Calculated properties

formula	symmetry	theory	result
rhombohedral BaLa2Ag2Sn2	R-3m	DFT-r2SCAN	interband ε2 (0.5 eV) 15; interband ε2 (0.75 eV) 9.2; interband ε2 (1 eV) 12; interband ε2 (1.25 eV) 21; interband ε2 (1.5 eV) 27; interband ε2 (2 eV) 27
tetragonal ZnIn4	I4/m	DFT-r2SCAN	field gradient Vzz (Zn) -0.82 ×10²¹ V/m²; field gradient's asymmetry (Zn) 0.00; quadrupole coupling size (Zn) 2.43 MHz; highest NQR line (Zn) 0.730 MHz; field gradient Vzz (In) 0.32 ×10²¹ V/m²; field gradient's asymmetry (In) 0.34